Simulation summary

Sc3MgPt4 (P4/mmm) by r2SCAN => worst-axis ρ0λ 8.88 ×10⁻¹⁶ Ω m²
SrRu2GeP (I4mm) by r2SCAN => worst-axis ρ0λ 19.3 ×10⁻¹⁶ Ω m²